When RbNbN2 (space group R-3m) is calculated with PET-OMat-S (machine-learned potential), the shear modulus (Hill average) is 76.96 GPa, the Young's modulus (Hill average) is 189.7 GPa, the elastic constant C11 is 300.3 GPa, the elastic constant C12 is 73.51 GPa, the elastic constant C13 is 29.69 GPa and the elastic constant C33 is 219.8 GPa.
When HfTiSi2 (space group P21/m) (+2% uniaxial strain along [010], other dimensions held) is calculated with PET-OMat-S (machine-learned potential), the energy relative to the unstrained cell is 4.756 meV/atom and the uniaxial stress, positive in tension is 4.548 GPa.